DFT results

GaIn₃Se₄ (space group Cm, monoclinic), +2.4% strain applied along the [010] axis
functional: PBE+D3(BJ)
elastic strain energy: 2.800 meV/atom
uniaxial normal stress (compression negative): 1.309 GPa

Sb2AlP2As (space group P3m1), on the lattice of In2AlP2As
functional: GGA-PBE
N(E) within ~0.2 eV of EF: 0.561 states/eV per atom

Nb5C2N3 (space group R-3m), at 8 GPa
functional: SevenNet-l3i5 (machine-learned potential)
mean atomic volume: 11 Å^3/atom

PdWGe (space group P4/nmm, tetragonal)
functional: GGA-PBEsol
mean atomic volume: 16 Å^3/atom

CaBaF₄ (space group R3̄m, rhombohedral)
functional: PBE+D3(BJ)
calculated smallest valence-to-conduction band gap at the same k-point: 6.652 eV

alpha-sodium hydroxide
functional: HSE06@PBE
calculated band gap: 4.6 eV

Nb₂HfPb₃O₉ (space group Cmmm, orthorhombic)
functional: LDA
mean atomic volume: 13 Å^3/atom

PdNiSi (space group F4̄3m, cubic)
functional: PW91
formation energy from the elements: -0.4 eV atom⁻¹